DFT results

formula; symmetry; functional; lowest optical phonon at the zone centre (negative if imaginary) [cm⁻¹]
In₂Rh₃Mg; P4/mmm; PET-MAD-S 1.6 (machine-learned potential); 86.44
InZn₂Ba₄; R3̄m; DFT (PBEsol); 43.16
HfY₅P₆; C2/m; MACE-MPA-0 (machine-learned potential); 96.59
VTiZr₂C₄; R3m; PET-MAD-S 1.6 (machine-learned potential); 132.5
Mn₃Hf₂Ge; P6₃/mmc; DFT (PBEsol); 77.76
RhBaB; P4/nmm; PET-OMat-S (machine-learned potential); 45.24
HfAgZn; P-62m; DFT (PBEsol); 60.73
Al₈Ir₂V; Immm; DFT (PBEsol); 108.7